Calculated properties

At the mBEEF level, Pd2InO4 (I41/a) shows a density of states within about 0.4 eV of the Fermi level of 0.203 states/eV per atom. According to DFT (PBEsol), Ba2Zn3HgAl2Ge2 (C2) has a density of states within about 0.4 eV of the Fermi level of 0.330 states/eV per atom and an energy of mixing from BaZn2AlGe and BaHg2AlGe in the Imm2 structure of -13.55 meV/atom. At the HISS level, Sc2RuZn4 (#129) shows a density of states within about 0.4 eV of the Fermi level of 0.143 states/eV per atom. According to DFT (PBEsol), Ta2Ir5RuSi4 (#139) (remark: doubtful: the average over energy may be far from the value at the Fermi level itself, and can even change the other way) has a density of states within about 0.4 eV of the Fermi level of 0.482 states/eV per atom. At the hybrid DFT (HSE06) level, a neutral Sn-on-Si antisite defect (SnSi) (next to 2 C and 2 Ge) in SnSi7C2Ge6 (#44) (32 atoms per supercell) shows a density of states within about 0.4 eV of the Fermi level of 0.134 states/eV per atom. According to r2SCAN+rVV10+SOC, a neutral W vacancy (site 2 of 2) in VW4Si10 (Fmmm) (45-atom cell) has a density of states within about 0.4 eV of the Fermi level of 0.240 states/eV per atom. According to DFT-LDA, a neutral vacancy on the Te sublattice (VTe) (site 1 of 2) in Pt5S2Se6Te2 (#8) (30 atoms per supercell) has a density of states within about 0.4 eV of the Fermi level of 0.340 states/eV per atom. At the optB88-vdW level, an I atom occupying a S lattice site (IS) in BaCu3S3 (#148) (1/12 substitution) (remark: doubtful: the average over energy may be far from the value at the Fermi level itself, and can even change the other way) shows a density of states within about 0.4 eV of the Fermi level of 0.512 states/eV per atom.